Crystal & Symmetry & Case & Theory & Remark & Result \\
\hline
La3In5O12 & Ia-3d, cubic & - & r²SCANh & - & cell volume per atom 14.8 A^3/atom \\
B2 InTe & - & - & r²SCAN+rVV10, for the best-conducting or the mean polarisation & above a zero of ε1 at 2.14 eV that is too damped to count & lowest plasmon energy ħω_p (highest-conductivity or averaged polarization) 14.05 eV \\
GdFe2Ge2 & I4/mmm, tetragonal & - & r2SCAN & - & bulk modulus 112 GPa \\
tsumoite (BiTe) & - & - & r2SCAN & - & light transmittance τ_v of a layer of thickness 10 nm under daylight illumination 7 %; Q_LSP (−ε′/ε″) at 633 nm 0.00; optical reflectivity at a wavelength of 633 nm 71 %; absolute reflectance anisotropy between polarizations at 633 nm 1 points \\
BaCaMgP2 & P3m1, trigonal & - & HSE06 & - & E_f -1.14 eV atom⁻¹ \\
Sr2CuGaO3S & P4/nmm, tetragonal & - & Boltzmann equation in r²SCAN & - & proportion of the phonon thermal conductivity due to interband tunnelling at 300 K in r2SCAN 12.89 %; ratio of κ_L in the most conductive direction to that in the least conductive at 300 K (Boltzmann transport, r²SCAN) 2.46; r2SCAN BTE phonon thermal conductivity κ_ph in the direction of poorest heat conduction at 300 K 1.43 W/m-K; r2SCAN average phonon linewidth-to-frequency ratio at 300 K 4.7 %; isotropic average of the lattice thermal conductivity tensor at 300 K (Boltzmann transport, r2SCAN meta-GGA) 2.82 W/m-K \\
RbLiZn3O4 & Cm, monoclinic & - & r2SCAN & - & elastic shear modulus 44 GPa; elastic modulus 114 GPa \\
D019 WIr3 & - & - & r2SCAN & - & elastic shear modulus 211 GPa; elastic modulus 534 GPa \\
pentlandite Co9S8 & - & - & r2SCAN & - & bulk modulus 116 GPa \\
Sc3Ge2S & Immm & - & anisotropic Eliashberg theory in r²SCAN & - & anisotropic Eliashberg Tc with the r2SCAN functional (incl. SOC correction, if any) 0.0 K \\
AgZn2InTe4 & I-42m, tetragonal & - & G0W0@r²SCAN, with spin-orbit coupling where it matters, averaged at 300 K, over all directions & - & mean G₀W₀ electron effective mass 0.107 m0 \\
Pr4SiSe3 & I4/mmm, tetragonal & - & r²SCAN+rVV10 & - & E_f -1.89 eV atom⁻¹ \\
ZnPtO3 & R3c & - & r²SCAN+rVV10 & - & cell volume per atom 10.5 A^3/atom \\
Bi2Sn2Te5 & P-3m1, trigonal & - & HSE06 & - & E_f -0.27 eV atom⁻¹ \\
LaSiTe3 & P2_1/c, monoclinic & - & r2SCAN & - & magnetic moment per atom 0.00 Bohr magnetons per atom \\
MgFeCr4O8 & F-43m & - & HSE06 & - & calculated direct band gap 2.72 eV \\
ScZr7 & Immm & - & r2SCAN & - & ρ 6.03 g/cc; decomposition energy ΔE_d (compound minus competing phases) 26 meV per atom; cohesive energy 5.47 eV atom⁻¹; D(E_F) 0.56 per eV per atom \\
LaCdAsO & P4/nmm, tetragonal & carriers: electrons & HSE06 with spin-orbit coupling where it matters, over all directions & - & effective mass of electrons 0.46 m0 \\
Ag2NiMnO4 & P2/m & - & r²SCAN+U & - & ρ 6.93 g/cc; decomposition energy ΔE_d (compound minus competing phases) -52 meV per atom \\
La3InO6 & Cmc2_1, orthorhombic & - & r2SCAN & - & lattice contribution to the thermal conductivity along a at 300 K (Boltzmann transport, r2SCAN functional) 2.99 W/m-K; b-axis κ_l at T = 300 K obtained by solving the BTE with the r²SCAN functional 2.63 W/m-K; c-axis lattice thermal conductivity at 300 K from the Boltzmann transport equation with r2SCAN 3.88 W/m-K; phonon mean free path at which the normalized cumulative κ_L reaches 0.5 (BTE with r2SCAN, T = 300 K) 45.6 nm; isotopically pure average lattice thermal conductivity at 300 K (r2SCAN, BTE) 3.17 W/m-K; proportion of heat-carrying phonon scattering due to four-phonon interactions in an r2SCAN BTE calculation at 300 K 6.8 % \\
Sc2MoO6 & P321, trigonal & element: O & r²SCAN, harmonic & - & lowest zone-centre optical mode frequency calculated with r2SCAN (negative if imaginary) 40 cm⁻¹; highest optical phonon frequency at the Gamma point calculated with r2SCAN without LO/TO splitting 816 cm⁻¹; minimum r2SCAN phonon frequency at cell-doubling zone-boundary points (negative if imaginary) 57 cm⁻¹; r²SCAN minimum phonon frequency (negative if imaginary, otherwise set to 0) 0 cm⁻¹; highest phonon frequency calculated with r2SCAN 816 cm⁻¹; r²SCAN mean phonon frequency 376 cm⁻¹ \\
MgBeSe2 & I-42d, tetragonal & - & r2SCAN & - & E_f -1.16 eV atom⁻¹ \\
ZrTiPd & Amm2 & (100) surface & r2SCAN & - & E_surf 1.76 J m-2 \\
MoN & P6_3/mmc, hexagonal & - & phonons alone in r²SCAN, at 300 K & - & r2SCAN electron mean free path at 300 K, including any spin-orbit correction 4.5 nm; electron-phonon resistivity ρ_e-ph at T = 300 K 18.79 micro-ohm cm \\